According to r²SCAN, Fe$_{12}$Pt$_{3}$Pd intermetallic (space group I4/mmm) (+2% uniaxial strain along [001]) has an electronic density of states near the Fermi level (within about 0.4 eV) of 0.817 states/eV per atom, a spin polarization near the Fermi level of -69.81 % and a maximum site-projected spin moment of 3.059 Bohr magnetons.

According to PBE+D3(BJ), Hf2Ta2TiSe10 (space group P3m1) has an electronic density of states near the Fermi level (within about 0.4 eV) of 0.355 states/eV per atom.

According to r2SCAN+rVV10, the tantalum niobium molybdenum sulfide TaNbMo$_{2}$S$_{8}$ (space group Pm) has an electronic density of states near the Fermi level (within about 0.4 eV) of 0.462 states/eV per atom.

According to PBEsol, the hafnium zirconium titanium nitride HfZr$_{2}$TiN$_{4}$ (space group Fmmm) has an electronic density of states near the Fermi level (within about 0.4 eV) of 0.355 states/eV per atom.

At the PBEsol level, TaNbSi4 (space group P2) shows an electronic density of states near the Fermi level (within about 0.4 eV) of 0.306 states/eV per atom.

At the LDA level, indium antimonide (InSb) (space group Pmmn) (remark: doubtful) shows an electronic density of states near the Fermi level (within about 0.4 eV) of 0.535 states/eV per atom.

At the r²SCAN level, the niobium tungsten telluride NbW$_{3}$Te$_{8}$ (space group Pmm2) shows an electronic density of states near the Fermi level (within about 0.4 eV) of 0.322 states/eV per atom.

According to r²SCAN, ordered ZrSe$_{0.25}$Te$_{1.75}$ (space group P3m1) has an electronic density of states near the Fermi level (within about 0.4 eV) of 0.263 states/eV per atom.

According to PBE+rVV10L, the copper cobalt selenide Cu$_{2}$CoSe$_{3}$ (space group P-6m2) has an electronic density of states near the Fermi level (within about 0.4 eV) of 0.601 states/eV per atom, a spin polarization near the Fermi level of -31.49 % and a maximum site-projected spin moment of 1.673 Bohr magnetons.

According to r²SCAN, the hafnium zirconium tantalum oxide HfZrTa$_{2}$O$_{8}$ (space group Pm) (-4.5% uniaxial strain along [100], other dimensions held) has an electronic density of states near the Fermi level (within about 0.4 eV) of 0.353 states/eV per atom, a strain energy of 27.09 meV/atom and a σ (uniaxial, tension positive) of -17.72 GPa.

According to PBEsol, the manganese aluminum lead silicide Mn$_{2}$Al$_{2}$PbSi (space group P4mm) (spins ferromagnetic) has an electronic density of states near the Fermi level (within about 0.4 eV) of 0.615 states/eV per atom, a spin polarization near the Fermi level of -51.25 % and a maximum site-projected spin moment of 1.546 Bohr magnetons.

At the r²SCAN level, the cobalt nickel silicide Co$_{3}$NiSi$_{8}$ (space group Cmmm) (-1% uniaxial strain along [010]) shows an electronic density of states near the Fermi level (within about 0.4 eV) of 0.241 states/eV per atom, a strain energy of 0.648 meV/atom and a σ (uniaxial, tension positive) of -1.552 GPa.

At the revTPSS level, the tantalum tungsten molybdenum carbide TaW$_{2}$Mo$_{3}$C$_{6}$ (space group P3m1) shows an electronic density of states near the Fermi level (within about 0.4 eV) of 0.282 states/eV per atom.

At the r²SCAN level, Co4AlSiO8 (space group F-43m) shows an electronic density of states near the Fermi level (within about 0.4 eV) of 0.407 states/eV per atom, a spin polarization near the Fermi level of -99.97 % and a maximum site-projected spin moment of 2.697 Bohr magnetons.

According to PBEsol, the hafnium niobium titanium silicide Hf$_{2}$NbTi$_{5}$Si$_{8}$ (space group Pmm2) (+1.2% biaxial strain in the (010) plane) has an electronic density of states near the Fermi level (within about 0.4 eV) of 0.574 states/eV per atom, a strain energy of 2.054 meV/atom and an average in-plane stress (σ$_{xx}$ + σ$_{yy}$)/2 (tensile > 0) of 1.853 GPa.

According to PBE, C5 Ge1 Si4 Sn2 (space group P3m1) (+3% biaxial strain in the (0001) plane, other dimensions held) has an electronic density of states near the Fermi level (within about 0.4 eV) of 0.090 states/eV per atom, a strain energy of 23.49 meV/atom and an average in-plane stress (σ$_{xx}$ + σ$_{yy}$)/2 (tensile > 0) of 8.801 GPa.

According to PBE, the chromium tantalum niobium carbide CrTaNbC$_{3}$ (space group Amm2) (no spin) has an electronic density of states near the Fermi level (within about 0.4 eV) of 0.680 states/eV per atom.

According to LDA, ordered Hf$_{0.5}$Ti$_{0.5}$Si (space group Pmc2$_{1}$) (+3% biaxial strain in the (001) plane) has an electronic density of states near the Fermi level (within about 0.4 eV) of 0.360 states/eV per atom, a strain energy of 24.18 meV/atom and an average in-plane stress (σ$_{xx}$ + σ$_{yy}$)/2 (tensile > 0) of 8.151 GPa.

At the r²SCAN level, spinel MnTi$_{2}$O$_{4}$ shows an electronic density of states near the Fermi level (within about 0.4 eV) of 0.458 states/eV per atom, a spin polarization near the Fermi level of -81.87 % and a maximum site-projected spin moment of 4.331 Bohr magnetons.

According to PBE, the ruthenium cobalt nickel silicide Ru$_{2}$CoNiSi$_{8}$ (space group R3m) has an electronic density of states near the Fermi level (within about 0.4 eV) of 0.362 states/eV per atom.

According to r²SCAN, Ge4 O8 Sn1 W1 (space group P2/m) has an electronic density of states near the Fermi level (within about 0.4 eV) of 0.182 states/eV per atom.

At the PBEsol level, the hafnium zirconium nitride HfZr$_{2}$N$_{3}$ (space group Cmcm) (-3% biaxial strain in the (001) plane, other dimensions held) shows an electronic density of states near the Fermi level (within about 0.4 eV) of 0.285 states/eV per atom, a strain energy of 52.25 meV/atom and an average in-plane stress (σ$_{xx}$ + σ$_{yy}$)/2 (tensile > 0) of -25.85 GPa.

At the LDA level, the ruthenium vanadium oxide RuVO$_{4}$ (space group P2$_{1}$/c) (+2% biaxial strain in the (001) plane) shows an electronic density of states near the Fermi level (within about 0.4 eV) of 0.861 states/eV per atom.

At the PBEsol level, the cobalt platinum silicide Co$_{2}$Pt$_{3}$Si$_{10}$ (space group I4/mmm) (-2.4% biaxial strain in the (001) plane) shows an electronic density of states near the Fermi level (within about 0.4 eV) of 0.183 states/eV per atom, a strain energy of 9.031 meV/atom and an average in-plane stress (σ$_{xx}$ + σ$_{yy}$)/2 (tensile > 0) of -4.218 GPa.